{"compound": "iron dioxide", "space_group": "Fd-3m", "method": "DFT (r2SCAN)", "net magnetic moment μ [Bohr magnetons per atom]": 0.67}
{"compound": "intermetallic Ag2PdSn", "space_group": "P4/nmm", "method": "DFT-PBE", "density of states within about 0.2 eV of the Fermi energy [states/eV per atom]": 0.357}
{"compound": "ordered PbS0.5Se0.5", "space_group": "R-3m", "method": "DFT-PBEsol", "mean atomic volume [Å³ per atom]": 27.0}
{"compound": "HfTiSiGe", "space_group": "Pm", "method": "DFT (r2SCAN)", "remark": "doubtful: it includes the strain energy of another functional's geometry", "formation energy per atom [eV per atom]": -0.70}
{"compound": "Sn2Zn5S6Se", "space_group": "R3m", "method": "DFT-PBE", "D_calc [g cm⁻³]": 4.168, "average nearest-neighbor distance [Å]": 2.428, "cell length a [Å]": 3.893, "unit-cell edge length c [Å]": 76.08, "⟨dNN⟩ (Sn site, 4-fold coordination) [Å]": 2.860}
{"compound": "hexagonal close-packed ruthenium metal", "system": "(0001) biaxial strain, ε = +2%", "method": "EAM (force field)", "softest optical mode frequency at q = 0 (negative if unstable) [cm^-1]": 192.5}
{"compound": "HfZr2TiO8", "space_group": "I-4", "system": "+1.5% biaxial strain in the (110) plane", "method": "RPBE", "calculated bandgap energy [eV]": 3.31}
{"compound": "Hf2ZrTiO8", "space_group": "P2", "system": "-2% biaxial strain in the (001) plane", "method": "DFT-PBEsol", "cell length a [Å]": 5.438, "cell length b [Å]": 5.445, "unit-cell edge length c [Å]": 5.961, "D_calc [g cm⁻³]": 6.589, "average nearest-neighbor distance [Å]": 1.975, "shortest bond length from Ti to its first coordination sphere [Å]": 1.926}